DFT results

DFT-r2SCAN run on PtRh2Ir (R-3m), (10-10) surface, slab thickness = 7.8 Å finished: work function Φ = 5.2 eV
DFT-PBEsol run on Ga2AuMgBa (Imm2), (100) surface, slab thickness = 6.7 Å finished: work function Φ = 3.3 eV
rVV10 run on Zr3Hf2Se4Te6 (Cm), two-dimensional (2D) nanosheet, 1 ML finished: work function Φ = 5.0 eV
DFT-r2SCAN run on VRh3Ga2 (P4/mmm), (110) surface, 8.0 Å film finished: work function Φ = 4.7 eV